Simulation summary

We ran r2SCAN+rVV10 on Zn (0001) on ζ-Fe2N-structured Mo$_{2}$C (101) and found that its interfacial spacing d is 1.65 Å.
We ran r2SCAN+rVV10 on Ag(111) on TiO2(110) (brookite structure) and found that its interfacial spacing d is 2.06 Å.
When Ru(0001) on KBr(001) (rock salt structure) is calculated with r2SCAN+rVV10, the interfacial spacing d is 2.87 Å.
We ran r2SCAN+rVV10 on Ir(001) on ZnWO4(010) (wolframite structure) and found that its interfacial spacing d is 2.01 Å.
We ran r2SCAN+rVV10 on Ni (111) on tugarinovite-structured MoO$_{2}$ (100) and found that its interfacial spacing d is 1.66 Å.
We ran r2SCAN+rVV10 on Au(111) on Al2O3(01−12) (corundum structure) and found that its interfacial spacing d is 2.36 Å.
When CoAl (110) on TiO$_{2}$ (101) (rutile type) is calculated with r2SCAN+rVV10, the interfacial spacing d is 1.55 Å.
When Ta(110) on Sr-ended SrZrO3(010) (orthorhombic perovskite structure) is calculated with r2SCAN+rVV10, the interfacial spacing d is 2.44 Å.
We ran r2SCAN+rVV10 on Al (001) on anti-CdI2-structured Ta$_{2}$C (01$\bar{1}$1) and found that its interfacial spacing d is 1.97 Å.
We ran r2SCAN+rVV10 on Ru (0001) on rock salt-structured ZrC (110) and found that its interfacial spacing d is 1.57 Å.
We ran r2SCAN+rVV10 on Rh(111) on ThO2(110) (fluorite structure) and found that its interfacial spacing d is 2.39 Å.
When Cu (111) on wurtzite-structured AlN (11$\bar{2}$0) is calculated with r2SCAN+rVV10, the interfacial spacing d is 2.03 Å.
We ran r2SCAN+rVV10 on Rh (001) on rhombohedral perovskite-structured LaAlO$_{3}$ (10$\bar{1}$0) and found that its interfacial spacing d is 1.51 Å.
We ran r2SCAN+rVV10 on Sn (100) on orthorhombic perovskite-structured CaZrO$_{3}$ (001) and found that its interfacial spacing d is 2.14 Å.
We ran r2SCAN+rVV10 on Tl (0001) on X1 oxyorthosilicate-structured La$_{2}$SiO$_{5}$ ($\bar{1}$01) and found that its interfacial spacing d is 2.40 Å.
We ran r2SCAN+rVV10 on Fe (110) on β-YF3-structured YF$_{3}$ (001) and found that its interfacial spacing d is 1.80 Å.